Computed values

With r²SCAN, we obtain for the (010) surface of YCo3P2 (Pmmn) (ending in half a plane of Co over P) a work function Φ of 3.89 eV.

With r²SCAN+rVV10, we obtain for the (001) surface of CuMnTe4 (P2/m, No. 10) (terminated by half a layer of Cu over Te) a work function Φ of 5.21 eV.

With r²SCAN, we obtain for the (101) surface of TbFe2Si2 (I4/mmm) (ending in half a plane of Tb over Fe) a work function Φ of 3.21 eV.

Calculations on the (110) surface of Er5Au2Bi (I4/mcm) (ending in Er2Bi2 over 2 Er) with r²SCAN yield a work function Φ of 3.27 eV.

Calculations on the (100) surface of TaMnIrPt (Pmmm) (ending in MnIr over TaPt) with r²SCAN yield a work function Φ of 4.54 eV.

Calculations on the (11-20) surface of SnMo6Se8 Chevrel phase (terminated by half a layer of Se over half a layer of Se and Mo) with r²SCAN yield a work function Φ of 5.26 eV.

With r²SCAN, we obtain for the (110) surface of Zr8ON2 (C2/m, No. 12) (terminated by Zr over Zr and Zr) a work function Φ of 3.21 eV.

Calculations on the (101) surface of LaOs2Si2 (I4/mmm, No. 139) (terminated by half a layer of La over Os) with r²SCAN yield a work function Φ of 3.13 eV.

Calculations on the (101) surface of tetragonal Ni3P (terminated by half a layer of Ni over P and Ni) with r²SCAN yield a work function Φ of 4.86 eV.

Calculations on the (001) surface of Mg5CrRh6 (Immm, No. 71) (terminated by Mg2Rh2 over MgCrRh2) with r²SCAN yield a work function Φ of 4.09 eV.

Calculations on the (010) surface of EuNi5As3 (Cmcm) (ending in half a plane of Ni over 2 Ni and 3 As) with r²SCAN yield a work function Φ of 4.34 eV.

Calculations on the (101) surface of Mo3P (I-42m, No. 121) (terminated by 2 P over Mo) with r²SCAN yield a work function Φ of 4.60 eV.

With r²SCAN, we obtain for the (10-11) surface of MgMn3Ru3As4 (P-6m2) (ending in Ru over 3 As) a work function Φ of 4.70 eV.

With r²SCAN, we obtain for the (01-12) surface of Ti3Ru4Zn (R-3m, No. 166) (terminated by half a layer of Ru over TiZn) a work function Φ of 4.14 eV.

With r²SCAN, we obtain for the (001) surface of Cu3Co(PO4)4 (Pm) (ending in O over P and O) (remark: The work function lies outside the usual range, so it may be wrong) a work function Φ of 9.17 eV.

With r²SCAN, we obtain for the (001) surface of SmAu2Al2 (P4/nmm) (ending in Sm over Au) a work function Φ of 2.61 eV.

With r²SCAN, we obtain for the (10-11) surface of Zr3C2N (P-3m1, No. 164) (terminated by half a layer of Zr over C, Zr and N) a work function Φ of 2.40 eV.

Calculations on the (010) surface of HoPt2Si (Pnma, No. 62) (terminated by HoSi over Pt) with r²SCAN yield a work function Φ of 3.29 eV.

Calculations on the (111) surface of pyrochlore Lu2V2O7 (Fd-3m) (ending in 3 O over LuV3) with r²SCAN yield a work function Φ of 3.72 eV.

Calculations on the (101) surface of SrIr2Ge2 (I4/mmm, No. 139) (terminated by Ge over Ir) with r²SCAN yield a work function Φ of 4.28 eV.

Calculations on the (100) surface of UIrSi3 (I4mm, No. 107) (terminated by UIrSi3 over UIrSi3) with r²SCAN yield a work function Φ of 4.20 eV.

With r²SCAN, we obtain for the (01-12) surface of Li3In2 (R-3m, No. 166) (terminated by Li over Li and In) a work function Φ of 3.02 eV.

Calculations on the (11-20) surface of YNi2Al3 (P6/mmm, No. 191) (terminated by half a layer of Al over Al) with r²SCAN yield a work function Φ of 4.48 eV.

With r²SCAN, we obtain for the (021) surface of LaGe (Cmcm, No. 63) (terminated by La over Ge) a work function Φ of 2.22 eV.

Calculations on the (10-11) surface of BaSn2 (P-3m1, No. 164) (terminated by Sn over Ba) with r²SCAN yield a work function Φ of 3.40 eV.

With r²SCAN, we obtain for the (001) surface of ZrMnP (Pnma, No. 62) (terminated by Zr over P) a work function Φ of 3.58 eV.

Calculations on the (110) surface of spinel CuV2S4 (terminated by CuVS2 over S) with r²SCAN yield a work function Φ of 5.53 eV.

Calculations on the (20-3) surface of InNb2O6 (C2/m, No. 12) (terminated by 2 O (out of InO4) over O) with r²SCAN yield a work function Φ of 5.59 eV.

With r²SCAN, we obtain for the (10-11) surface of Ta6CN2 (P-31m) (ending in Ta over N, Ta and C) a work function Φ of 3.40 eV.

Calculations on the (20-1) surface of Ta2PdS6 (C2/m, No. 12) (terminated by S over 2 S) with r²SCAN+rVV10 yield a work function Φ of 5.71 eV.

With r²SCAN, we obtain for the (110) surface of FeNiP6 (C2/m, No. 12) (terminated by 2 P over FeNiP2) a work function Φ of 5.15 eV.

With r²SCAN, we obtain for the (20-1) surface of V3Te4 (C2/m, No. 12) (terminated by Te over VTe) a work function Φ of 4.91 eV.